Simulation summary

compound; system; functional; remark; IR band intensity per simulation cell (electric field along the surface normal) [km/mol]
α-cristobalite SiO2(101) with 4.9 single silanols per nm²; "band of the bend of OH bonded to Si (the highest in wavenumber of 3 such; one mode per cell) at the reacting site before the step Sn-O-H* + HfCl4 → Sn-O-HfCl3* + HCl (earlier: SnCl4 binds at O-H and loses Cl as HCl, then H2O replaces the grafted group's Cl with OH, releasing HCl (three times)), 1.6 nm² cell"; rev-vdW-DF2; not checked against measurements; 19